First-principles data

Within DFT (r2SCAN), a V_{Sc}^0 center in ScPt3 [P63/mmc, #194] is found to have a net moment change per monovacancy (ΔM_vac) of 0.00 μ_B.
Within r2SCAN+rVV10, ordered RhIn0.5Al0.5 [P4/mmm, #123] is found to have a ΔEf of -0.82 eV/atom.
Zn7In5N8 [P3m1, #156] was studied in r2SCANh, where its calculated energy band gap equals 0.34 eV.
ZrTiSi [I4/mmm] was studied in DFT (r2SCAN), where its K0 equals 134 GPa.
LaO(NO3) [R32, #155] was studied in DFT (r2SCAN), where its magnetic moment per atom equals 0.00 μB per atom.
Within HSE06+D3, chalcopyrite CuBS2 is found to have a magnetic moment per atom of 0.00 μB per atom.
MnV2S3 [Immm, #71] was studied in hybrid DFT (HSE06), where its calculated energy band gap equals 2.75 eV.
Within DFT (r2SCAN), Hf4AlC3 [P63/mmc, #194] is found to have a magnetic moment per atom of 0.00 μB per atom.
Within r2SCAN+rVV10, the (001) surface of Th2Bi [I4/mmm] is found to have a work function of 2.93 eV.
Within DFT (r2SCAN), Sn9Sb6OSe2 [Cm] is found to have a ΔEf of -0.16 eV/atom.
Within DFT (r2SCAN), ScTiFe4 [F-43m, #216] is found to have a magnetic moment per atom of 1.14 μB per atom.
YCdScTe4 [Imma, #74] was studied in hybrid DFT (HSE06), where its calculated lowest direct bandgap equals 0.59 eV and its calculated energy gap including spin-orbit interaction equals 0.28 eV.
MgSe [P63/mmc, #194] was studied in DFT (r2SCAN), where its Eb (hydrogenic donor) equals 21.1 meV, its orbit radius of a donor electron in the hydrogenic model equals 21.6 angstrom and its static relative permittivity εr screening a point charge equals 15.6.
Sc3In(AsO4)4 [P-4m2, #115] was studied in DFT (r2SCAN), where its ΔEf equals -2.25 eV/atom.
Within HSE06+D3, In3O2(OH)4F [P21, #4] is found to have a calculated energy band gap of 3.15 eV.
Within EOM-CCSD, Mg4Al6O13 [I-43m, #217] is found to have an EOM-CCSD average energy of the F-centre absorption band of 5.69 eV, a photon energy hν of the lowest F-centre band component (EOM-CCSD) of 5.17 eV and a F-centre absorption band splitting by equation-of-motion CCSD of 0.89 eV.
Sr2AlPN4 [I-4, #82] was studied in hybrid DFT (HSE06), where its average volume per atom equals 13.3 Å³/atom.
The (001) surface of SmPd2Pb [Pmma] was studied in DFT (PBEsol), where its E_surf equals 0.61 J/m².
Within DFT (r2SCAN), the (110) face of Ho2V2O7 [Fd-3m, #227] is found to have a work function of 3.88 eV.
La2InGe2 [P4/mbm, #127] was studied in DFT (r2SCAN), where its magnetic moment per atom equals 0.00 μB per atom.
BaSr2Mg2Cu2P4 [P-3m1, #164] was studied in hybrid DFT (HSE06), where its ΔEf equals -0.99 eV/atom.
The (001) face of LiSc3O4 [I4/mmm, #139] was studied in DFT (r2SCAN), where its E_surf equals 1.12 J/m².
Within r2SCAN+U, PbCu7W8O32 [C2, #5] is found to have an average volume per atom of 11.4 Å³/atom.
Within RPBE, the (001) face of Rb3Cr7O12 [C2/m, #12] is found to have a DFT-RPBE adsorption energy E_ads of H of -0.01 eV.